Q: What does PBEsol0+SOC give for tetragonal platinum monosulfide (-1.5% uniaxial strain parallel to [100])?
A: The minimum optical phonon frequency ω_min at the Γ point (imaginary modes negative) is 115.4 cm-1.

Q: What does r2SCAN give for Cu4Zn2Si2Se5S3 in #1 ([001]–[100] shear strain: +2.25%)?
A: The minimum optical phonon frequency ω_min at the Γ point (imaginary modes negative) is 54.75 cm-1.

Q: What does HISS give for La2Rh2AlSi in #99?
A: The minimum optical phonon frequency ω_min at the Γ point (imaginary modes negative) is 98.68 cm-1.

Q: What does r2SCAN give for orthorhombic barium silicide in #62 (-2% uniaxial strain parallel to [010])?
A: The minimum optical phonon frequency ω_min at the Γ point (imaginary modes negative) is 54.54 cm-1.

Q: What does MACE-MPA-0+D3(BJ) (machine-learned potential) give for YInSe3 in #160?
A: The minimum optical phonon frequency ω_min at the Γ point (imaginary modes negative) is 31.38 cm-1.

Q: What does HSE06 give for CrCo2 in #194?
A: The minimum optical phonon frequency ω_min at the Γ point (imaginary modes negative) is 89.85 cm-1.

Task: estimate the BEEF-vdW result for SrAgO2 in #123 (+1.6% strain along [001], no Poisson relaxation).
Answer: minimum optical phonon frequency ω_min at the Γ point (imaginary modes negative) 55.17 cm-1

Task: estimate the r2SCAN result for InGa3PSb3 in #156.
Answer: minimum optical phonon frequency ω_min at the Γ point (imaginary modes negative) 33.35 cm-1

Task: estimate the HSE06 result for tantalum diboride (TaB2) in #59.
Answer: minimum optical phonon frequency ω_min at the Γ point (imaginary modes negative) 141.8 cm-1

Q: What does PBEsol give for TaTiW2 in #44?
A: The minimum optical phonon frequency ω_min at the Γ point (imaginary modes negative) is 130.4 cm-1, the total EPC strength λ is 0.456 and the electronic mean free path at T = 300 K is 6.293 nm.

Task: estimate the PBEsol result for Hf2Zr2C in P-3m1.
Answer: minimum optical phonon frequency ω_min at the Γ point (imaginary modes negative) 53.53 cm-1, e-ph resistivity at 300 K (I ∥ ab) 41.79 μΩ·cm, phonon-induced electrical resistivity in the c direction at 300 K 88.49 μΩ·cm, total EPC strength λ 0.531 and electronic mean free path at T = 300 K 3.923 nm

Task: estimate the r2SCAN result for In5PAs2Sb2 in #12.
Answer: minimum optical phonon frequency ω_min at the Γ point (imaginary modes negative) 42.07 cm-1

Task: estimate the HSE06+D3(BJ) result for La4TeSe3At4 in Cm.
Answer: minimum optical phonon frequency ω_min at the Γ point (imaginary modes negative) 36.59 cm-1

Q: What does PET-MAD-S 1.6 (machine-learned potential) give for ZrTaSn2S8 in #12?
A: The minimum optical phonon frequency ω_min at the Γ point (imaginary modes negative) is 40.32 cm-1.

Q: What does PBEsol give for SrH2CaO2BrCl in #8?
A: The minimum optical phonon frequency ω_min at the Γ point (imaginary modes negative) is 68.28 cm-1, the one-third of the trace of the high-frequency dielectric tensor is 3.018 and the polarization-averaged long-wavelength refractive index is 1.737.

Task: estimate the PBEsol result for SrBaCu2As2 in P-3m1.
Answer: minimum optical phonon frequency ω_min at the Γ point (imaginary modes negative) 78.01 cm-1

Task: estimate the PBEsol result for ZrCo2P2 in P-3m1 (+3% uniaxial strain along [11-20]).
Answer: minimum optical phonon frequency ω_min at the Γ point (imaginary modes negative) 162.7 cm-1

Task: estimate the PBEsol result for MgCdZn3Se5 in R3m.
Answer: minimum optical phonon frequency ω_min at the Γ point (imaginary modes negative) 26.53 cm-1

Task: estimate the PBEsol result for MgSnP2 in I-42d (+3.6% uniaxial strain along [110]).
Answer: minimum optical phonon frequency ω_min at the Γ point (imaginary modes negative) 82.31 cm-1

Q: What does HSE06 give for SrAu2In5 in #12?
A: The minimum optical phonon frequency ω_min at the Γ point (imaginary modes negative) is 34.21 cm-1.

Task: estimate the SevenNet-0 (machine-learned potential) result for BaCaHgSb2 in #36.
Answer: minimum optical phonon frequency ω_min at the Γ point (imaginary modes negative) 25.27 cm-1

Task: estimate the PBEsol result for La2EuCaMg2 in I4/mmm.
Answer: minimum optical phonon frequency ω_min at the Γ point (imaginary modes negative) 49.65 cm-1

Q: What does LDA give for InGa3PSb2As in #25 (-3% strain along [001], no Poisson relaxation)?
A: The minimum optical phonon frequency ω_min at the Γ point (imaginary modes negative) is 49.89 cm-1.

Task: estimate the r2SCAN result for ScAlN2 in #160 (+3% (0001) biaxial strain, out-of-plane dimension fixed).
Answer: minimum optical phonon frequency ω_min at the Γ point (imaginary modes negative) 186.1 cm-1

Q: What does PBEsol give for Mg2CdSnS4 in #160?
A: The minimum optical phonon frequency ω_min at the Γ point (imaginary modes negative) is 64.09 cm-1.

Task: estimate the r2SCAN+D3(BJ) result for Ba3MoO6 in C2/m (+2% biaxial strain in the (010) plane).
Answer: minimum optical phonon frequency ω_min at the Γ point (imaginary modes negative) 67.79 cm-1, one-third of the trace of the high-frequency dielectric tensor 4.453 and polarization-averaged long-wavelength refractive index 2.110

Task: estimate the SevenNet-0 (machine-learned potential) result for VNb3C2N2 in #156.
Answer: minimum optical phonon frequency ω_min at the Γ point (imaginary modes negative) 65.48 cm-1

Task: estimate the PET-MAD-S 1.6+D3(BJ) (machine-learned potential) result for In5As3Sb2 in #160.
Answer: minimum optical phonon frequency ω_min at the Γ point (imaginary modes negative) 27.09 cm-1

Task: estimate the r2SCAN result for Ba2LaSbO6 in Fm-3m.
Answer: minimum optical phonon frequency ω_min at the Γ point (imaginary modes negative) -110.2 cm-1

Q: What does AM05 give for VCoSi in #216?
A: The minimum optical phonon frequency ω_min at the Γ point (imaginary modes negative) is 309.9 cm-1.

Task: estimate the r2SCAN result for Sn2CdS2Se in #156.
Answer: minimum optical phonon frequency ω_min at the Γ point (imaginary modes negative) 35.46 cm-1

Task: estimate the r2SCAN result for Al2NP in #31 (biaxial ε∥ = +1%, (001) plane).
Answer: minimum optical phonon frequency ω_min at the Γ point (imaginary modes negative) 109.1 cm-1, Tr(κL)/3 at 300 K 32.62 W m-1 K-1 and lattice thermal conductivity (κxx + κyy + κzz)/3 at 300 K with one isotope per element 32.62 W m-1 K-1